Gd3(BO3)2F3 (C2/c): calculated and measured properties

Density. Calculations give 6.63 g/cm³ with r2SCAN. Experiment gives 6.628 g/cm³ (single crystal, 293 K, X-ray density, single-crystal X-ray diffraction).